Formula & Case & Functional & Remark & Log10 of the equilibrium fractional coverage by the intact molecule, ignoring reactions (250 °C) \\
\hline
amorphous HfO2 film surface with an areal OH density of 6.7/nm² & (cyclopentadienyl)tris(dimethylamido)hafnium adsorbed on a full inhibitor layer of 1-hexyne (bound by BuCCH + OH* → C6H9* + H2O; 5.0 per nm²), less one molecule per cell,, 1.19 nm² cell, gas at 10 Pa & transition-state theory on HSE06-D3(BJ)//r²SCAN+rVV10 & not checked against measurements; one patch of a glass that a learned potential made; with estimated vibrations & -8.2 \\